Computed values

## Lu2AlSi2 [Immm], structure optimized with r2SCAN, axes chosen so that c > b > a
r2SCAN meta-GGA results
ballistic conductance per area (across the (111) plane): 0.524 ×10¹⁵ S/m²

## CaHg2 [P6/mmm], r2SCAN-optimized geometry
LAK results
ballistic conductance per area (across the (0001) plane): 0.473 ×10¹⁵ S/m²
ballistic conductance per area (across the (10-10) plane): 0.428 ×10¹⁵ S/m²
ballistic conductance per area (across the (11-20) plane): 0.438 ×10¹⁵ S/m²
ballistic conductance per area (across the (10-11) plane): 0.493 ×10¹⁵ S/m²

## SrAuIn [Pnma], at the r2SCAN equilibrium geometry, lattice constants ordered b < a < c
HSE06 hybrid DFT results
ballistic conductance per area (across the (111) plane): 0.293 ×10¹⁵ S/m²

## Ir3Sn7 [Im-3m], r2SCAN-optimized geometry
HSE06 hybrid DFT results
remark: its Fermi surface is small, so slight doping could change this greatly
ballistic conductance per area (across the (001) plane): 0.0219 ×10¹⁵ S/m²
ballistic conductance per area (across the (110) plane): 0.0214 ×10¹⁵ S/m²
ballistic conductance per area (across the (111) plane): 0.0214 ×10¹⁵ S/m²

## Pd2Sn [Pnma], r2SCAN structure, axes b < a < c
HSE06 hybrid DFT results
ballistic conductance per area (across the (001) plane): 0.454 ×10¹⁵ S/m²
ballistic conductance per area (across the (100) plane): 0.537 ×10¹⁵ S/m²
ballistic conductance per area (across the (010) plane): 0.569 ×10¹⁵ S/m²
ballistic conductance per area (across the (110) plane): 0.569 ×10¹⁵ S/m²
ballistic conductance per area (across the (101) plane): 0.499 ×10¹⁵ S/m²
ballistic conductance per area (across the (011) plane): 0.544 ×10¹⁵ S/m²

## Nb7Ru6B8 [P6/m], r2SCAN-optimized geometry
r2SCAN meta-GGA results
ballistic conductance per area (across the (0001) plane): 0.472 ×10¹⁵ S/m²
ballistic conductance per area (across the (10-10) plane): 0.218 ×10¹⁵ S/m²
ballistic conductance per area (across the (11-20) plane): 0.215 ×10¹⁵ S/m²
ballistic conductance per area (across the (10-11) plane): 0.452 ×10¹⁵ S/m²

## SrNiGe [Pnma], at the r2SCAN equilibrium geometry, lattice constants ordered b < a < c
DFT (PBEsol) results
ballistic conductance per area (across the (001) plane): 0.320 ×10¹⁵ S/m²
ballistic conductance per area (across the (100) plane): 0.227 ×10¹⁵ S/m²
ballistic conductance per area (across the (010) plane): 0.350 ×10¹⁵ S/m²
ballistic conductance per area (across the (110) plane): 0.330 ×10¹⁵ S/m²
ballistic conductance per area (across the (101) plane): 0.226 ×10¹⁵ S/m²
ballistic conductance per area (across the (011) plane): 0.374 ×10¹⁵ S/m²

## Ni2ZrAl [Fm-3m], r2SCAN-optimized geometry
DFT (PBEsol) results
remark: the lattice has imaginary phonons at 295 K in one or more functionals
ballistic conductance per area (across the (001) plane): 0.709 ×10¹⁵ S/m²
ballistic conductance per area (across the (110) plane): 0.789 ×10¹⁵ S/m²
ballistic conductance per area (across the (111) plane): 0.857 ×10¹⁵ S/m²

## L12 HfRh3
TASK results
remark: not checked against measurements
ballistic conductance per area (across the (001) plane): 1.00 ×10¹⁵ S/m²
ballistic conductance per area (across the (110) plane): 1.03 ×10¹⁵ S/m²
ballistic conductance per area (across the (111) plane): 1.06 ×10¹⁵ S/m²
ballistic conductance per area (mean over all planes): 1.03 ×10¹⁵ S/m²

## KNb4O6 [P4/mmm], r2SCAN structure
LAK results
ballistic conductance per area (across the (001) plane): 0.321 ×10¹⁵ S/m²
ballistic conductance per area (across the (100) plane): 0.350 ×10¹⁵ S/m²
ballistic conductance per area (across the (110) plane): 0.303 ×10¹⁵ S/m²
ballistic conductance per area (across the (101) plane): 0.371 ×10¹⁵ S/m²
ballistic conductance per area (across the (111) plane): 0.335 ×10¹⁵ S/m²

## BaPtSi3 [I4mm], r2SCAN-optimized geometry
r2SCAN + SOC results
ballistic conductance per area (across the (001) plane): 0.336 ×10¹⁵ S/m²
ballistic conductance per area (across the (100) plane): 0.460 ×10¹⁵ S/m²
ballistic conductance per area (across the (110) plane): 0.449 ×10¹⁵ S/m²
ballistic conductance per area (across the (101) plane): 0.448 ×10¹⁵ S/m²
ballistic conductance per area (across the (111) plane): 0.444 ×10¹⁵ S/m²

## L12 ScRh3
LAK results
remark: not checked against measurements
ballistic conductance per area (across the (001) plane): 1.00 ×10¹⁵ S/m²
ballistic conductance per area (across the (110) plane): 0.962 ×10¹⁵ S/m²
ballistic conductance per area (across the (111) plane): 0.966 ×10¹⁵ S/m²
ballistic conductance per area (mean over all planes): 0.977 ×10¹⁵ S/m²